First-principles data

Q: What does DFT-r2SCAN give for an O atom (bonded to 3 In and 1 Zn at 2.05 to 2.29 Å) in a-In–Ga–Zn–O with cation ratio In:Ga:Zn = 2:1:3 (defect-free, melt-quenched sample 6) (remark: such values missed their lab check; a learned potential made the glass)?
A: The nuclear quadrupole coupling constant C_Q of ¹⁷O is -1.87 MHz and the electric field gradient asymmetry parameter is 0.68.